According to PBEsol, a Pb-on-Nb substitution (5-fold site) in BaNb₄O₆ (P4/mmm) (with 12.5% lead) has a DOS near EF (about ±0.4 eV) of 0.235 states/eV per atom. According to PBEsol+SOC, Mn₂Pd₃Au₆ (C2/m) has a DOS near EF (about ±0.4 eV) of 0.406 states/eV per atom, a maximum spin magnetic moment on a single atom of 3.910 μ_B and a largest absolute orbital contribution to an atom's magnetic moment of 0.013 μ_B. According to PBEsol, a neutral Pd vacancy defect (site 3 of 4) in Ta₂VPd₉ (P4/mmm) (simulation box of 24 atoms) (remark: not the ground state) has a DOS near EF (about ±0.4 eV) of 0.873 states/eV per atom, a spin polarization near EF of 49.92 %, a total magnetization of the cell of 6.157 μ_B and a maximum spin magnetic moment on a single atom of 2.257 μ_B. According to MS-PBEl, Ti₂Mo₂N₃ (I4/mmm) has a DOS near EF (about ±0.4 eV) of 0.399 states/eV per atom. At the rMGGAC level, Ba₂Au (P-3m1) shows a DOS near EF (about ±0.4 eV) of 0.899 states/eV per atom. At the r²SCAN level, Ir₂Ga (P2/m) shows a DOS near EF (about ±0.4 eV) of 0.520 states/eV per atom. At the optB88-vdW level, a Sn-on-Si substitution in orthorhombic Pt₃Si (1 out of 8) shows a DOS near EF (about ±0.4 eV) of 0.323 states/eV per atom. At the WC level, V₆MoFe (P4/mmm) shows a DOS near EF (about ±0.4 eV) of 1.069 states/eV per atom. According to LDA, a Mo-on-Ni substitution in NiSi (Pmmn) (1 out of 16) has a DOS near EF (about ±0.4 eV) of 0.267 states/eV per atom. At the PBEsol level, a neutral Ba vacancy defect (site 1 of 2) in Ba₃CaSn₂O₉ (P-3m1) (simulation box of 30 atoms) shows a DOS near EF (about ±0.4 eV) of 0.958 states/eV per atom. According to r2SCAN+SOC, Sr₃Rh₂Cu (R-3c) has a DOS near EF (about ±0.4 eV) of 0.578 states/eV per atom. At the HSEsol level, a neutral C vacancy defect (next to 3 Al and 3 Zr) in Al₄HfZr₂C₆ (R-3m) (simulation box of 52 atoms) shows a DOS near EF (about ±0.4 eV) of 0.118 states/eV per atom.